{"compound": "a shorted capacitor of polar (Pca21) ZrO2 (001) between Mo(110) electrodes", "system": "8 cation planes thick, bcc Mo strained to fit the film, abrupt single-domain model, polarization counted from cubic fluorite, with 1/2 O removed and 1/2 N added for each outermost cation at its top interface, at the top electrode", "method": "PBEsol on r2SCAN+rVV10 geometries", "remark": "the same calculation in r2SCAN+rVV10 missed its lab check; includes any change in the interface's bonding", "change in the electron barrier on polarization switching (pointing away from the electrode minus toward it) [eV]": 0.55}
{"compound": "parallel-plate capacitor of wurtzite-type Al0.67Sc0.33N(0001) with both Pt(111) plates grounded", "system": "8 cation planes thick, ordered alloy with zigzag chains of the rarer cation, fcc Pt strained to fit the film, abrupt single-domain model, with Mo in place of the metal of the electrode's first plane at its top interface, at the top electrode", "method": "r2SCAN+rVV10", "remark": "this method missed its lab check; an electrode reconstructed; includes any change in the interface's bonding", "change in the electron barrier on polarization switching (pointing away from the electrode minus toward it) [eV]": -0.70, "effective screening length [Å]": -0.028}
{"compound": "short-circuited RuAl(110)/wurtzite ZnO(0001)/RuAl(110) capacitor", "system": "8 cation layers thick, CsCl-type RuAl strained to match the film, abrupt interfaces, single domain", "method": "LDA on r2SCAN+rVV10 geometries", "remark": "the same calculation in r2SCAN+rVV10 missed its lab check; the electrode is strained by up to 6.2%; an electrode reconstructed; carriers spilled into the film in r2SCAN+rVV10, so barriers and fields reflect a pinned band edge, not the interface; includes any change in the interface's bonding", "change in the electron barrier on polarization switching (pointing away from the electrode minus toward it) [eV]": -1.01}
{"compound": "ferroelectric Pca2_1 Hf0.5Zr0.5O2(001) film sandwiched between Mo(110) electrodes under short-circuit conditions", "system": "8 cation planes thick, ordered alloy, bcc Mo strained to fit the film, abrupt single-domain model, polarization counted from cubic fluorite, with Sr in place of all the outermost cations and 1 O removed for each outermost cation at its top interface, at the top electrode", "method": "LDA on r2SCAN+rVV10 geometries", "remark": "the same calculation in r2SCAN+rVV10 missed its lab check; includes any change in the interface's bonding", "change in the electron barrier on polarization switching (pointing away from the electrode minus toward it) [eV]": -0.33}